First-principles data

We ran DFT-HSE06 on ErH₃O₃ in P6₃/m, hexagonal (remark: not the ground state) and found that its magnetic moment per atom is 0.43 μ_B/atom.

When an arsenic atom occupying an antimony lattice site (As_Sb) (site 2 of 4) in In₂Al₃PSb₄ in Imm2, orthorhombic (site fraction 1/20) is calculated with DFT-r2SCAN, the lattice parameter along the a axis is 4.349 Å, the unit-cell edge length b is 4.352 Å, the lattice parameter c is 30.90 Å, the average bond length at the dopant site (4 nearest neighbors) is 2.573 Å and the relative change in volume per atom is -0.924 %.

When CoAg₃Ti₄ in C222, orthorhombic is calculated with DFT-PBEsol, the ΔH_f is 0.09 eV per atom.

When the (001) surface of Fe in Fm-3m (10.2 Å film) is calculated with DFT-r2SCAN, the computed band gap is 0.00 eV. Experiment gives bulk Fe (phase not stated) a band gap of 0 eV (a metal, no gap).